- Li3Te2 (P4/nmm, #129): r2SCAN meta-GGA volume 24 Å³ per atom
- GeNbO4 (C2/m, #12): r2SCAN+rVV10 volume 10 Å³ per atom
- BaHfTe2 (P63/mmc, #194): r2SCAN meta-GGA volume 31 Å³ per atom
- Sc2WTe5 (C2/m, #12): r2SCAN+rVV10 volume 28 Å³ per atom
- ZnMnCrTe3 (P3m1): r2SCAN+rVV10 volume 25 Å³ per atom
- BaSb2Te4 (Pnma), no spin: HSEsol volume 34 Å³ per atom
- CuIn2WO4 (P-1, #2): r2SCAN meta-GGA volume 14 Å³ per atom
- Mg2MoO5 (I4/mmm, #139): r2SCAN meta-GGA volume 15 Å³ per atom
- W2MoN5 (Pc): r2SCAN meta-GGA volume 11 Å³ per atom
- In2Ge2S3 (P2221): r2SCAN+rVV10 volume 25 Å³ per atom
- ZnCoSe2 (P-4m2, #115): r2SCAN+rVV10 volume 22 Å³ per atom
- Zn2S3 (P21): r2SCAN+rVV10 volume 21 Å³ per atom
- NiZrSe5 (P21/m, #11): r2SCAN+rVV10 volume 22 Å³ per atom
- BBi (R-3m): r2SCAN+rVV10 volume 22 Å³ per atom
- NiBSb2 (P-4m2): r2SCAN+rVV10 volume 18 Å³ per atom
- Ba2WPN5 (Pm): r2SCAN meta-GGA volume 19 Å³ per atom
- MgMnScO4 (C2/c): r2SCAN+U volume 11 Å³ per atom
- TiMn3RuP4 (C2/m, #12): r2SCAN+rVV10 volume 14 Å³ per atom
- Sc2C (P-3m1, #164): r2SCAN meta-GGA volume 18 Å³ per atom
- W4CrFePtCu (P21/m, #11): r2SCAN meta-GGA volume 15 Å³ per atom
- CuNiHfO4 (P4122, #91): r2SCAN+U volume 11 Å³ per atom
- Cu5Te2F (I-4c2, #120): r2SCAN+rVV10 volume 17 Å³ per atom
- SnSi2O5 (P4/mnc, #128): r2SCAN+rVV10 volume 19 Å³ per atom
- CmFe2 (Fd-3m): r2SCAN meta-GGA volume 17 Å³ per atom
- Y2PtP2S (Pmm2, #25), non-spin-polarized: r2SCAN+rVV10 volume 19 Å³ per atom
- Zn3BN3 (P63/m, #176): r2SCAN meta-GGA volume 12 Å³ per atom
- TiW2O7 (Pc, #7): r2SCAN+U+rVV10 volume 12 Å³ per atom
- InHfSbS5 (Pnma, #62): r2SCAN meta-GGA volume 23 Å³ per atom
- CoIn2Te4 (P3m1, #156): r2SCAN+rVV10 volume 32 Å³ per atom
- Cd2BeTe3 (C2, #5): r2SCAN+rVV10 volume 30 Å³ per atom
- Lu2Fe4SnGeSi2 (Amm2, #38): r2SCAN meta-GGA volume 17 Å³ per atom
- Sm2Pt9Al14 (I4/mmm, #139): DFT (PBEsol) volume 18 Å³ per atom